Computed values

CaAl$_{2}$Se$_{4}$ (space group #97), (100) face, 3.7 Å film by SCAN (remark: doubtful: it includes the strain energy of another functional's geometry) → γ$_{surf}$ 0.23 J/m²
SrYSe$_{2}$F (space group #129), (100) face, 4.1 Å film by DFT (r2SCAN) (remark: doubtful: it includes the strain energy of another functional's geometry) → γ$_{surf}$ 0.56 J/m²